## pristine (110) facet of rutile-type TiO₂, Cl atom (in Cl3Si; bonded to Si, and to Ti of the surface; Cl-Si 2.11 Å, Cl-surface Ti 2.67 Å) of the adsorbed product of the step Si2Cl6 → SiCl3* + SiCl3* (SiCl3 = trichlorosilyl), areal coverage of 0.87 per square nanometer
r²SCAN ΔSCF on r²SCAN+rVV10 geometries results
remark: not checked against measurements; the product may have lower forms
Cl 2p3/2 core-level shift (CLS) from the line of Cl bound to Si in gas-phase Si₂Cl₆: -0.83 eV
Cl 2p3/2 BE shift, initial-state part (reference: Cl bonded to Si in gas-phase Si₂Cl₆): 0.50 eV
final-state effect on the Cl 2p3/2 core-electron binding energy shift from Cl bonded to Si in gaseous Si₂Cl₆: -1.33 eV

## hydroxylated bixbyite In2O3(111), with 3.4 bridging OH per nm², Cl atom (bonded to 2 In of the surface) of reacted SiMe3Cl (split into C3H9Si (on O) and Cl (on In)), coverage 0.56 per nm²
PBEsol ΔSCF on r²SCAN+rVV10 geometries results
remark: not checked against measurements; other products may be lower
core-level shift (CLS) of Cl 2p3/2 with respect to Cl bound to Si in the free chlorotrimethylsilane molecule: -2.92 eV

## pristine bixbyite-type Y₂O₃(111), Cl atom (in Cl3Hf; bonded to Hf) of reacted HfCl4 (split into Cl3Hf (on O and Y) and Cl (on Y)), areal coverage of 0.52 per square nanometer
PBEsol ΔSCF on r²SCAN+rVV10 geometries results
remark: not checked against measurements; other products may be lower
Cl 2p3/2 core-level shift (CLS) from the line of Cl bound to Hf in gas-phase HfCl₄: -3.49 eV

## α-cristobalite SiO₂(101) slab with single (Q3) silanols at a coverage of 4.9 nm⁻², Cl atom (in a molecule with no bond to the surface; bonded to Hf; one of 2 alike) of intact adsorbed HfCp2Cl2, areal coverage of 0.61 per square nanometer
r²SCAN ΔSCF on r²SCAN+rVV10 geometries results
remark: not checked against measurements
core-level Cl 2p3/2 binding-energy shift (relative to Cl bonded to Hf in gaseous HfCp2Cl2): 0.08 eV
initial-state part of the Cl 2p3/2 shift (relative to Cl bonded to Hf in gaseous HfCp2Cl2): 0.60 eV
final-state (screening) part of the Cl 2p3/2 shift (relative to Cl bonded to Hf in gaseous HfCp2Cl2): -0.52 eV

## hydroxylated wurtzite ZnO(0001) surface with 5.6 OH per nm² in bridge sites, Cl atom (bonded to 2 F, and to O of the surface) of intact adsorbed ClF3, areal coverage of 0.92 per square nanometer
r²SCAN ΔSCF on r²SCAN+rVV10 geometries results
remark: not checked against measurements; the slab has an unscreened polarization field; partly dissociated, with a bond stretched by over 18%; at best metastable, as a reacted form is lower; a bond of the surface opens; less sure, as electrons probably drifted into a level that the hole pulls down
Cl 2p3/2 chemical shift referenced to the chlorine atom bonded to 3 F in the free ClF₃ molecule: -6.22 eV
Cl 2p3/2 BE shift due to final-state effects, referenced to Cl with 3 bonded F neighbors in ClF₃ vapor: -2.99 eV

## CoSi₂(111) without adsorbates, its outer trilayer consisting of one Co plane between two Si planes, Cl atom (in Cl3Nb; bonded to Nb, and to Si of the surface; one of 2 alike) of reacted NbCl5 (split into Cl3Nb (on Co and Si) and 2 × Cl (on Si)), areal coverage of 0.91 per square nanometer
RPBE ΔSCF on r²SCAN+rVV10 geometries results
remark: not checked against measurements; other products may be lower
ΔE_B(Cl 2p3/2) + Φ(adsorbate-free surface), relative to the average over 5 Cl bonded to Nb in gaseous NbCl₅: -2.14 eV

## Si(100)-(2×1):H,NH₂ with one of each on every dimer and all NH₂ along the same edge of the row, Cl atom (bonded to Si; Cl-Si 2.11 Å; one of 3 alike) of intact adsorbed SiCl4, areal coverage of 0.85 per square nanometer
PBEsol ΔSCF on r²SCAN+rVV10 geometries results
remark: not checked against measurements
Cl 2p3/2 core-level shift (CLS) from the line of Cl bound to Si in gas-phase SiCl₄: -3.10 eV

## bare Ge(100), with buckled dimers (p(2×2)), Cl atom (in Cl2Ge; bonded to Ge, and to Ge of the surface; one of 2 alike) of reacted GeCl4 (split into Cl2Ge (on Ge) and 2 × Cl (on Ge)), coverage 0.78 per nm²
r²SCAN ΔSCF on r²SCAN+rVV10 geometries results
remark: not checked against measurements; other products may be lower
Cl 2p3/2 core-level shift (CLS) from the line of Cl bound to Ge in gas-phase GeCl₄: -2.74 eV
Cl 2p3/2 BE shift, initial-state part (reference: Cl bonded to Ge in gas-phase GeCl₄): -0.16 eV
final-state effect on the Cl 2p3/2 core-electron binding energy shift from Cl bonded to Ge in gaseous GeCl₄: -2.58 eV

## bare hexagonal La2O3(0001), Cl atom (bonded to Mo) of intact adsorbed MoO2Cl2, coverage 0.83 per nm²
r²SCAN ΔSCF on r²SCAN+rVV10 geometries results
remark: not checked against measurements; a little less sure, as it converged slowly
Cl 2p3/2 core-level shift (CLS) from the line of Cl bound to Mo in gas-phase MoO₂Cl₂: -3.61 eV
final-state effect on the Cl 2p3/2 core-electron binding energy shift from Cl bonded to Mo in gaseous MoO₂Cl₂: -1.28 eV

## clean Ti(0001) surface, Cl atom (bonded to 3 Ti of the surface) of the adsorbed product of the step WCl5 → WCl4* + Cl*, areal coverage of 0.84 per square nanometer
RPBE ΔSCF on r²SCAN+rVV10 geometries results
remark: not checked against measurements; the product may have lower forms
Cl 2p3/2 binding energy shift relative to Cl bonded to H in gas-phase HCl (work function of the adsorbate-free surface added): -3.42 eV

## clean Au(111) surface, Cl atom (in ClMoO2; bonded to Mo) of the adsorbed product of the step MoO2Cl2 → MoO2Cl* + Cl*, areal coverage of 0.86 per square nanometer
r²SCAN ΔSCF on r²SCAN+rVV10 geometries results
remark: not checked against measurements; the real surface's full reconstruction is left out; the product may have lower forms
Cl 2p3/2 binding energy shift relative to Cl bonded to Mo in gas-phase MoO₂Cl₂ (work function of the adsorbate-free surface added): -3.11 eV
Cl 2p3/2 BE shift, initial-state part (adsorbate-free surface WF added, reference: Cl bonded to Mo in gas-phase MoO₂Cl₂): -0.66 eV
Cl 2p3/2 BE shift due to final-state effects, referenced to Cl bound to Mo in MoO₂Cl₂ vapor (WF of the adsorbate-free surface added to the BE): -2.45 eV

## pristine GaAs(110), Cl atom (bonded to Ga of the surface) of reacted SiHCl3 (split into Cl2HSi (on As) and Cl (on Ga)), areal coverage of 0.74 per square nanometer
HSE06 ΔSCF on r²SCAN+rVV10 geometries results
remark: not checked against measurements; other products may be lower
Cl 2p3/2 core-level shift (CLS) from the line of Cl bound to Si in gas-phase SiHCl₃: -3.78 eV

## clean Co(0001) surface, Cl atom (bonded to Mo) of intact adsorbed MoOCl4, areal coverage of 1.19 per square nanometer
PBEsol ΔSCF on r²SCAN+rVV10 geometries results
remark: not checked against measurements; at best metastable, as a reacted form is lower; a charge-transfer final state, so the main line may lie higher
Cl 2p3/2 binding energy shift relative to Cl bonded to Mo in gas-phase MoOCl₄ (work function of the adsorbate-free surface added): -2.93 eV

## pristine TiN(100), Cl atom (bonded to W, and to Ti of the surface; one of 4 alike) of intact adsorbed WCl5, areal coverage of 0.86 per square nanometer
RPBE ΔSCF on r²SCAN+rVV10 geometries results
remark: not checked against measurements
Cl 2p3/2 binding energy shift relative to Cl bonded to H in gas-phase HCl (work function of the adsorbate-free surface added): -5.66 eV

## hydroxylated monoclinic HfO2(001), with 7.6 bridging OH per nm², Cl atom (in AlCl2; bonded to Al) of reacted AlCl3 (split into AlCl2 (on Hf and O) and Cl (on Hf)), coverage 0.95 per nm²
HSE06 ΔSCF on r²SCAN+rVV10 geometries results
remark: not checked against measurements; other products may be lower
Cl 2p3/2 core-level shift (CLS) from the line of Cl bound to Al in gas-phase AlCl₃: -2.91 eV

## ZrO₂(1̄11) (monoclinic, clean surface), Cl atom (bonded to 2 Zr of the surface) of reacted SiMe2Cl2 (split into C2H6ClSi (on O and Zr) and Cl (on Zr)), areal coverage of 0.75 per square nanometer
r²SCAN ΔSCF on r²SCAN+rVV10 geometries results
remark: not checked against measurements; other products may be lower
core-level Cl 2p3/2 binding-energy shift (relative to Cl bonded to Si in gaseous SiMe2Cl2): -2.47 eV
initial-state part of the Cl 2p3/2 shift (relative to Cl bonded to Si in gaseous SiMe2Cl2): -0.72 eV
final-state (screening) part of the Cl 2p3/2 shift (relative to Cl bonded to Si in gaseous SiMe2Cl2): -1.75 eV

## pristine MgO(100), Cl atom (bonded to Si, and to Mg of the surface; Cl-Si 2.11 Å, Cl-surface Mg 2.75 Å) of intact adsorbed SiHCl3, areal coverage of 0.71 per square nanometer
r²SCAN ΔSCF on r²SCAN+rVV10 geometries results
remark: not checked against measurements; a bond of the surface opens
Cl 2p3/2 core-level shift (CLS) from the line of Cl bound to Si in gas-phase SiHCl₃: -2.40 eV
Cl 2p3/2 BE shift, initial-state part (reference: Cl bonded to Si in gas-phase SiHCl₃): -1.24 eV
final-state effect on the Cl 2p3/2 core-electron binding energy shift from Cl bonded to Si in gaseous SiHCl₃: -1.16 eV

## bare Cu(100), Cl atom (bonded to 4 Cu of the surface) of reacted SiCl4 (split into Cl3Si (on Cu) and Cl (on Cu)), coverage 0.99 per nm²
r²SCAN ΔSCF on r²SCAN+rVV10 geometries results
remark: not checked against measurements; other products may be lower
Cl 2p3/2 binding energy shift relative to Cl bonded to Si in gas-phase SiCl₄ (work function of the adsorbate-free surface added): -3.44 eV
Cl 2p3/2 BE shift, initial-state part (adsorbate-free surface WF added, reference: Cl bonded to Si in gas-phase SiCl₄): -0.13 eV
Cl 2p3/2 BE shift due to final-state effects, referenced to Cl bound to Si in SiCl₄ vapor (WF of the adsorbate-free surface added to the BE): -3.31 eV

## bare Ta(110), Cl atom (bonded to 3 Ta of the surface) of the adsorbed product of the step TaCl5 → TaCl4* + Cl*, coverage 0.81 per nm²
PBEsol ΔSCF on r²SCAN+rVV10 geometries results
remark: not checked against measurements; the product may have lower forms
ΔE_B(Cl 2p3/2) + Φ(adsorbate-free surface), relative to the average over 5 Cl bonded to Ta in gaseous TaCl₅: -1.25 eV

## clean C54-TiSi₂(001), Cl atom (bonded to Mo) of intact adsorbed MoOCl4, areal coverage of 0.64 per square nanometer
PBEsol ΔSCF on r²SCAN+rVV10 geometries results
remark: not checked against measurements; the thin slab distorts; the surface is metastable, as it has a lower form; partly dissociated, with a bond stretched by over 18%; at best metastable, as a reacted form is lower; a charge-transfer final state, so the main line may lie higher
Cl 2p3/2 binding energy shift relative to Cl bonded to Mo in gas-phase MoOCl₄ (work function of the adsorbate-free surface added): -4.79 eV

## Ru(0001)-p(2×2)-O (θ = 1/4, hcp sites), Cl atom (bonded to Ge, and to Ru of the surface) of intact adsorbed GeCl4, areal coverage of 0.99 per square nanometer
RPBE ΔSCF on r²SCAN+rVV10 geometries results
remark: not checked against measurements; at best metastable, as a reacted form is lower
Cl 2p3/2 binding energy shift relative to Cl bonded to Ge in gas-phase GeCl₄ (work function of the adsorbate-free surface added): -1.90 eV

## AlN(101̄0) surface with every topmost Al capped by one OH and every topmost N by one H, Cl atom (bonded to Ti; one of 4 alike) of intact adsorbed TiCl4, areal coverage of 1.08 per square nanometer
r²SCAN ΔSCF on r²SCAN+rVV10 geometries results
remark: not checked against measurements; the surface is metastable, as it has a lower form
Cl 2p3/2 core-level shift (CLS) from the line of Cl bound to Ti in gas-phase TiCl₄: -3.01 eV
Cl 2p3/2 BE shift, initial-state part (reference: Cl bonded to Ti in gas-phase TiCl₄): -1.89 eV
final-state effect on the Cl 2p3/2 core-electron binding energy shift from Cl bonded to Ti in gaseous TiCl₄: -1.12 eV

## bare GaN(10-10), Cl atom (bonded to Ga of the surface) of reacted HCl (split into Cl (on Ga) and H (on N)), coverage 1.01 per nm²
PBEsol ΔSCF on r²SCAN+rVV10 geometries results
remark: not checked against measurements; other products may be lower
Cl 2p3/2 core-level shift (CLS) from the line of Cl bound to H in gas-phase HCl: -3.98 eV

## clean 4H-SiC (112̄0), Cl atom (bonded to Si of the surface) of reacted SiH2Cl2 (split into ClH2Si (on C and Si) and Cl (on Si)), areal coverage of 0.93 per square nanometer
PBEsol ΔSCF on r²SCAN+rVV10 geometries results
remark: not checked against measurements; other products may be lower
Cl 2p3/2 core-level shift (CLS) from the line of Cl bound to Si in gas-phase SiH₂Cl₂: -2.17 eV

## bare Ir(111), Cl atom (bonded to P; one of 3 alike) of intact adsorbed PCl3, coverage 0.98 per nm²
r²SCAN ΔSCF on r²SCAN+rVV10 geometries results
remark: not checked against measurements; at best metastable, as a reacted form is lower
Cl 2p3/2 binding energy shift relative to Cl bonded to P in gas-phase PCl₃ (work function of the adsorbate-free surface added): -1.62 eV
Cl 2p3/2 BE shift, initial-state part (adsorbate-free surface WF added, reference: Cl bonded to P in gas-phase PCl₃): 0.80 eV
Cl 2p3/2 BE shift due to final-state effects, referenced to Cl bound to P in PCl₃ vapor (WF of the adsorbate-free surface added to the BE): -2.42 eV

## adsorbate-free (100) surface of Si₀.₅Ge₀.₅ with p(2×2)-ordered tilted dimers, Cl atom (bonded to Zr, and to Si of the surface; one of 2 alike) of intact adsorbed ZrCl4, areal coverage of 0.82 per square nanometer
PBEsol ΔSCF on r²SCAN+rVV10 geometries results
remark: not checked against measurements; one random arrangement of the alloy
Cl 2p3/2 core-level shift (CLS) from the line of Cl bound to Zr in gas-phase ZrCl₄: -1.49 eV

## F/a-Al₂O₃ at 7.2 F atoms nm⁻², Cl atom (bonded to Ta; Cl-Ta 2.33 Å) of intact adsorbed TaCl5, areal coverage of 0.90 per square nanometer
r²SCAN ΔSCF on r²SCAN+rVV10 geometries results
remark: not checked against measurements; one small patch, and a learned potential made the glass; the surface is metastable, as it has a lower form; a bond of the surface opens
ΔBE Cl 2p3/2 vs. gaseous TaCl₅ reference averaged over 5 Cl atoms bonded to Ta: -1.21 eV
Cl 2p3/2 initial-state CLS relative to the Cl bonded to Ta in the free TaCl₅ molecule, mean of 5 such atoms: -0.49 eV
CLS_FS of Cl 2p3/2 with respect to Cl bonded to Ta in gaseous TaCl₅, a mean over 5 such atoms: -0.72 eV

## β-Si3N4(0001) with 6.0 NH2 and 6.0 NH per nm², Cl atom (in Cl5H5HfN3Si2; bonded to Si; Cl-Si 2.04 Å; one of 4 alike) of the adsorbed product of the step Hf-N-H* + Si2Cl6 → Hf-N-Si(SiCl3)Cl2* + HCl (earlier: HfCl4 binds at N-H and loses Cl as HCl, then NH3 replaces the grafted group's Cl with NH2, releasing HCl (three times); SiCl3 = trichlorosilyl), coverage 0.67 per nm²
HSE06 ΔSCF on r²SCAN+rVV10 geometries results
remark: not checked against measurements; the product may have lower forms
Cl 2p3/2 core-level shift (CLS) from the line of Cl bound to Si in gas-phase Si₂Cl₆: -3.11 eV

## bare Pd(111), Cl atom (bonded to Hf, and to Pd of the surface; one of 3 alike) of intact adsorbed HfCl4, coverage 0.95 per nm²
r²SCAN ΔSCF on r²SCAN+rVV10 geometries results
remark: not checked against measurements
Cl 2p3/2 binding energy shift relative to Cl bonded to Hf in gas-phase HfCl₄ (work function of the adsorbate-free surface added): -2.60 eV
Cl 2p3/2 BE shift, initial-state part (adsorbate-free surface WF added, reference: Cl bonded to Hf in gas-phase HfCl₄): 0.26 eV
Cl 2p3/2 BE shift due to final-state effects, referenced to Cl bound to Hf in HfCl₄ vapor (WF of the adsorbate-free surface added to the BE): -2.86 eV

## clean Rh(111) surface, Cl atom (bonded to Ta) of intact adsorbed TaCl5, areal coverage of 1.01 per square nanometer
RPBE ΔSCF on r²SCAN+rVV10 geometries results
remark: not checked against measurements; a charge-transfer final state, so the main line may lie higher
ΔE_B(Cl 2p3/2) + Φ(adsorbate-free surface), relative to the average over 5 Cl bonded to Ta in gaseous TaCl₅: -3.07 eV

## bare θ-TaN(0001), ending in Ta, Cl atom (in Cl2Mo; bonded to Mo, and to 3 Ta of the surface) of reacted MoCl5 (split into Cl2Mo (on Ta) and 3 × Cl (on Ta)), areal coverage of 1.12 per square nanometer
RPBE ΔSCF on r²SCAN+rVV10 geometries results
remark: not checked against measurements; the surface is metastable, as it has a lower form; other products may be lower
Cl 2p3/2 binding energy shift relative to Cl bonded to H in gas-phase HCl (work function of the adsorbate-free surface added): -1.73 eV

## clean Al(111) surface, Cl atom (in Cl3Ti; bonded to Ti) of the adsorbed product of the step TiCl4 → TiCl3* + Cl*, areal coverage of 0.91 per square nanometer
r²SCAN ΔSCF on r²SCAN+rVV10 geometries results
remark: not checked against measurements; the product may have lower forms
Cl 2p3/2 binding energy shift relative to Cl bonded to Ti in gas-phase TiCl₄ (work function of the adsorbate-free surface added): -3.61 eV
Cl 2p3/2 BE shift, initial-state part (adsorbate-free surface WF added, reference: Cl bonded to Ti in gas-phase TiCl₄): -1.27 eV
Cl 2p3/2 BE shift due to final-state effects, referenced to Cl bound to Ti in TiCl₄ vapor (WF of the adsorbate-free surface added to the BE): -2.34 eV